DFT results

## monoclinic Na₇O₂(PO₄) (space group Cc, no. 9), (111) surface plane
PBEsol results
surface energy γ: 0.41 J m-2

## Ca2CuO3 (space group Immm), (001) surface
r²SCAN results
surface energy γ: 0.92 J m-2

## KLaAu2Sb2 (space group P63/mmc), (0001) surface, another cut
r²SCAN results
surface energy γ: 0.56 J m-2

## WMoC (space group P21/c), (110) surface
r²SCAN results
surface energy γ: 2.70 J m-2

## trigonal Mn₂Rh₃Bi (space group P3̄m1, no. 164), (101̄4) surface plane
r²SCAN results
surface energy γ: 1.35 J m-2

## rhombohedral ScInO₃ (space group R3c, no. 161), (101̄4) surface plane
r²SCAN results
surface energy γ: 1.59 J m-2

## orthorhombic Cu₅Au₄Si (space group Cmmm, no. 65), (100) surface plane
r²SCAN results
surface energy γ: 1.21 J m-2

## Ba3PbO5 (space group P4/ncc), (101) surface
r2SCAN+rVV10 results
surface energy γ: 0.71 J m-2

## trigonal Sc₃Hf₉AsTe₂₃ (space group P31m, no. 157), (0001) surface plane
r²SCAN results
surface energy γ: 0.06 J m-2

## rhombohedral Ac₂MgGeO₆ (space group R32, no. 155), (101̄7) surface plane
r²SCAN results
surface energy γ: 1.20 J m-2

## orthorhombic Ga₄As₂S₃ (space group Cmc2₁, no. 36), (010) surface plane
r2SCAN+rVV10 results
surface energy γ: 0.58 J m-2

## rhombohedral LiCrF₆ (space group R3̄, no. 148), (1̄11) surface plane
r2SCAN+U results
surface energy γ: 0.12 J m-2

## tetragonal ScTiGa₄ (space group I4̄m2, no. 119), (001) surface plane
r²SCAN results
surface energy γ: 1.06 J m-2

## Zr2VAl3 (space group P63/mmc), (10-11) surface
r²SCAN results
surface energy γ: 1.95 J m-2

## orthorhombic LaCu₄Al (space group Cmmm, no. 65), (201) surface plane
r²SCAN results
surface energy γ: 1.38 J m-2

## trigonal RuPt₂ (space group P3̄m1, no. 164), (0001) surface plane
r²SCAN results
surface energy γ: 1.54 J m-2

## tetragonal Hf₂N₂Te (space group I4/mmm, no. 139), (105) surface plane
PBEsol results
surface energy γ: 0.78 J m-2

## orthorhombic NbW₂B (space group Cmcm, no. 63), (131) surface plane
r²SCAN results
surface energy γ: 3.57 J m-2

## tetragonal ditantalum silicide (Ta₂Si) (space group I4/mcm, no. 140), (211) surface plane
r²SCAN results
surface energy γ: 2.72 J m-2

## rhombohedral Ca₁₃Bi₃Se₄I₉ (space group R3, no. 146), (112̄0) surface plane
r²SCAN results
surface energy γ: 0.33 J m-2

## monoclinic dimagnesium titanate (Mg₂TiO₄) (space group P2/c, no. 13), (012) surface plane
r²SCAN results
surface energy γ: 1.58 J m-2

## hexagonal LaNiZn (space group P6̄2m, no. 189), (213̄1) surface plane, spin-paired calculation
r²SCAN results
surface energy γ: 1.07 J m-2

## monoclinic diarsenic pentoxide (As₂O₅) (space group C2/c, no. 15), (010) surface plane
r2SCAN+rVV10 results
surface energy γ: 0.59 J m-2

## CuSi2N3 (space group Cmc21), (100) surface
r²SCAN results
surface energy γ: 1.46 J m-2